| crystal | symmetry | case | theory | remark | γ_surf [J/m2] |
|---|---|---|---|---|---|
| BiRbO2 | #15 | (001)-oriented surface, thickness t = 7.6 Å | SevenNet-0 (machine-learned potential) | - | 0.29 |
| NiPdSi2 | #31 | (010)-oriented surface, thickness t = 21.5 Å | DFT (r2SCAN) | - | 1.80 |
| AlNO4 | #82 | (100)-oriented surface, thickness t = 6.9 Å | PBE+D3 | - | -0.45 |
| ZnHgS2 | #156 | (11-20)-oriented surface, thickness t = 3.9 Å | PET-MAD-S 1.6 (machine-learned potential) | - | 0.25 |
| NiSnSb2 | R3m | (11-20) surface, 4.2 Å film | DFT (PBEsol) | - | 0.59 |
| PtGe2 (platinum digermanide) | #58 | (100)-oriented surface, thickness t = 11.5 Å | rSCAN | doubtful: it includes the strain energy of another functional's geometry | 1.58 |
| Ni6MoSi6 | P6/mmm | (10-11) surface, 11.0 Å film | DFT-LDA | doubtful: it includes the strain energy of another functional's geometry | 2.28 |
| rhombohedral Al4C3 | R-3m | (11-20) surface, 6.7 Å film | DFT (PBE) | - | 1.77 |
| InScN2 | #166 | (11-20)-oriented surface, thickness t = 4.9 Å | MACE-MPA-0+D3(BJ) (machine-learned potential) | - | 2.38 |
| TaVC2 | #166 | (10-10)-oriented surface, thickness t = 5.2 Å | PET-MAD-S 1.6 (machine-learned potential) | - | 3.61 |
| anatase HfO2 | I41/amd | (001) surface, 10.5 Å film | DFT (PBE) | doubtful: it includes the strain energy of another functional's geometry | 1.21 |
| RuMo | #187 | (11-20)-oriented surface, thickness t = 9.6 Å | PET-OMat-S (machine-learned potential) | - | 2.56 |
| β-TaNO | #14 | (001)-oriented surface, thickness t = 7.7 Å | MACE-MPA-0+D3(BJ) (machine-learned potential) | - | 1.83 |
| MgSiN2 (magnesium silicon nitride) | #166 | (11-20)-oriented surface, thickness t = 4.2 Å | DFT (PBEsol) | - | 2.81 |
| Zn3CdMgSe5 | #160 | (11-20)-oriented surface, thickness t = 4.1 Å | PET-MAD-S 1.6 (machine-learned potential) | - | 0.34 |
| B1 silver monochloride | - | (001)-oriented surface, thickness t = 13.6 Å | PW91 | doubtful: it includes the strain energy of another functional's geometry | 0.11 |